Calculated properties

| Crystal | Space group | System | Functional | Remark | Result |
|---|---|---|---|---|---|
| boron atom adsorbed on the Al termination of NiAl(100) | - | 1.5 B atoms/nm², most stable site | rev-vdW-DF2 | this method missed its lab check on pure metals; the clean slab may be magnetic | adsorption energy of B relative to gas-phase BH₃ − 3/2 H₂ (negative = exothermic) -1.10 eV |
| HfO₂ | Pca2₁, orthorhombic | Ta–Al complex (Ta_Hf–Al_Hf), in its lowest form at each charge | DD-r²SCAN | the supercell may bias an open shell's anisotropy; not checked against measurements | strain derivative of the defect formation energy, dE_f/dε, for biaxial tension in the (001) plane, q = -1, EF at the VBM 71 meV/%; formation energy change per unit tensile strain under [100] uniaxial stress, q = -1, EF at the valence band maximum 14 meV/% |
| an extra Ca atom in amorphous La2Si2O7 | - | charge +2, mean over cells' lowest sites | r²SCAN | this method missed its lab check; a learned potential made the glass | separation of the calcium atom from its closest neighbor 2.33 Å |
| ZrSi2 | Cmcm | Cu migration by the vacancy mechanism, on Zr's site, paired with a vacancy of Zr, axes c < a < b, rich limits set by the pure elements or spontaneous vacancies, ignoring other compounds | RPBE on r²SCAN geometries | the same calculation in r2SCAN missed its lab check; diffusion in real samples may be far faster | diffusion activation energy at the equilibrium vacancy concentration under Zr-rich conditions 6.19 eV; diffusion activation energy at the equilibrium vacancy concentration under Si-rich conditions 4.53 eV |
| amorphous In-Ga-O with In:Ga = 1:5 | - | Ga atom (bonded to 4 O and 1 H; to 5 O without the defect; 1.74 Å from the defect) at an O vacancy with one H 2.9 Å away (charge -1; as H on metal; the missing O was bonded to 4 Ga; the metals nearest to the vacant site are Ga at 1.4 Å, Ga at 1.5 Å, Ga at 2.4 Å, Ga at 3.5 Å and Ga at 3.8 Å) | LAK on r²SCAN geometries | such values missed their lab check; a learned potential made the glass; metals trap two of the electrons, and in HSE06 such forms are almost never as stable as charge +1 | NQCC C_Q for Ga-71 19.2 MHz |
| rhombohedral AlF₃ | - | Ag interstitial | r²SCAN | - | shortest Ag–F bond length, q = +2 2.06 Å |
| ordered Hf₀.₅Zr₀.₅O₂ | Pc, monoclinic | W–Al complex (W_Hf–Al_Zr), polar orthorhombic phase, Hf and Zr in alternate (001) planes, charge +2, spin 1/2, about C1 symmetry, nucleus: Zr with 7 O at 2.05 to 2.53 Å, 2.53 Å from the atom with the most spin | r²SCAN on HSE06 geometries | - | ⁹¹Zr quadrupole coupling constant CQ -37.5 MHz; spin-up minus spin-down electron count in the atom's Voronoi cell -0.004 electrons |
| 4H-SiC | - | Rh interstitial, 4H polytype, charge +3, atom: C with 4 Si at 1.92 to 2.00 Å and 1 Rh at 2.20 Å, 2.2 Å from the defect | r²SCAN | - | ground-state q_Bader(C) -2.38 e; change in C Bader charge relative to the perfect crystal 0.35 e |
| dimerized Si(100) (2×1) fully covered by OH/H pairs, one per dimer, with the OH groups in line along one side of the row | - | O atom (in C4H12O4Ti; bonded to C and Ti; one of 2 alike) of reacted Ti(OMe)4 (turned into C4H13O5Ti (with OH from the slab, on Si)), coverage 0.85 per nm² | HSE06 ΔSCF on r²SCAN+rVV10 geometries | its lab check passed, but had no case like this; the surface is metastable, as it has a lower form; other products may be lower | O 1s binding energy (referenced to the vacuum level of the adsorbate-free surface, calibrated to one measured line) 536.23 eV |
| amorphous sp²-bonded BN | - | reaction B-N + H2S → B-SH + H-N of one molecule with one B-N bond, at one 1.41 Å bond picked for a low transition state, with the attacked B bonded to 3 N, and the leaving N to 3 B at angles of 112° and 123° to the bond | PBE0-D3(BJ) on r²SCAN+rVV10 geometries | the glass is a bond-switching model; the highest of 2 saddles; the attacked bond doesn't fully break | calculated gamma-point energy gap of the simulation cell at the TS geometry 4.05 eV |
| CHF₂(ads) → CF₂(ads) + H(ads) on the Rh(100) surface | - | - | non-spin-polarized r²SCAN+rVV10//rev-vdW-DF2 | the same calculation in rev-vdW-DF2 missed its lab check; these minima needn't be the lowest | forward energy barrier measured from the nearest reactant-side minimum along the reaction path 0.123 eV; reverse reaction barrier, Eb,rev, from the minimum reached by downhill relaxation from the TS to the product side 0.875 eV |
| ordered Ga₀.₈₇₅Al₀.₁₂₅As | F4̄3m, cubic | Co dopant on an Al site, an ordered alloy | r²SCAN | - | shortest Co–As bond length, q = 0 2.34 Å; Co displacement from the ideal lattice site, charge state 0 0.03 Å; shortest Co–As bond length, q = -1 2.36 Å; Co displacement from the ideal lattice site, charge state -1 0.03 Å |
| first transition state in the aqueous cleavage of the Si-Sb bond of SiH2(OH)-SbH2 (a cluster model of antimony-doped silicon) by water (helped by NH3) | - | 3 further explicit waters, etchant at 1 mol/L, associative path; at this point: Si-O forms and H transfer | B3LYP-D4/C-PCM | - | Si–Sb_LG distance (LG: leaving group) 2.613 Å; imaginary frequency (absolute value) 834 cm-1; d(Si–O) of the forming bond 2.055 Å; ∠(incoming group···central atom–leaving group) 86 degrees |
| atomic H adsorbed on Ir(111) precovered with 3.9 CO per nm² | - | 1.03 nm² cell | optB88-vdW//rev-vdW-DF2 | the same calculation in rev-vdW-DF2 missed its lab check on clean surfaces | formation energy relative to H₂(g) -0.34 eV; ΔΔE_ads vs. clean surface (positive = weaker binding) 0.13 eV |
| fourth transition state in the aqueous cleavage of the Ge-N bond of GeF3-NH2 (a cluster model of the oxidised surface of a nitride of Ge) by HF with H3O⁺ | - | 3 further explicit waters, etchant at 1 mol/L, its parts already together, associative path; at this point: Ge-N breaks and H transfer | B3LYP-D4/C-PCM | - | Ge–N_LG distance (LG: leaving group) 2.738 Å; imaginary frequency (absolute value) 188 cm-1 |
| amorphous Ga-Zn-O with Ga:Zn = 5:1 | - | O vacancy holding one H (charge 0; as H on metal; the missing O was bonded to 3 Ga; nearest metals Ga at 1.5 Å, Ga at 2.9 Å, Ga at 3.1 Å, Ga at 3.2 Å and Ga at 3.3 Å) | r²SCAN | not checked against measurements; a learned potential made the glass; this form is never the stable one in HSE06 | overall ESR hyperfine broadening from In, Ga and H nuclei (standard deviation σ) 70.3 mT; overall ESR hyperfine broadening from In, Ga and H nuclei (standard deviation σ, single dominant nucleus excluded) 26.3 mT; unpaired-spin participation ratio relative to the cell size (about 170 atoms) 0.042 |